A Zr dopant on an Y site in bixbyite O₃Y₂ (charge 0, spin 1/2, on the Y site with 6 O at a mean 2.28 Å, about C3 symmetry, nucleus: Zr with 6 O at 2.17 to 2.25 Å, part of the defect and with the most spin) was studied in DD-PBE0 on HSE06 geometries (remark: not checked against measurements), where its quadrupole coupling eQVzz/h of ⁹¹Zr equals -28.7 MHz. Within DFT (r2SCAN), a Ca dopant on a Ga site neighboring a Zn dopant on a Ga site in monoclinic Ga₂O₃ (most stable geometry for each charge state) (remark: the supercell may bias an open shell's anisotropy; not checked against measurements) is found to have a slope of the formation energy with tensile biaxial strain in the (001) plane (charge -1, Fermi level at the valence band top) of -304 meV/% and a slope of the formation energy with tensile strain under uniaxial stress along [100] (charge -1, Fermi level at the valence band top) of -77 meV/%.